Computed values

Formula  Symmetry  System  Functional  Remark  Result
HF with O=C(O)CC(F)(F)F at 230 °C and 15000 Pa  -  -  B3LYP-D3(BJ) saddle energies with OrbMol vibrations in Eyring rates  the pressure is the additive's, beside 1,000 Pa of HF  additive-assisted fraction of nitride ER 0.96; log₁₀(selectivity for nitride) 4.49
LaWN3  Pna2_1  (010) surface  r2SCAN+rVV10  -  VBM depth below vacuum 5.30 eV